First-principles data

With r²SCAN, we obtain for Mg2S5V3 in C2/m, monoclinic (remark: without LO-TO splitting) a highest optical phonon frequency at Γ of 360 cm^-1.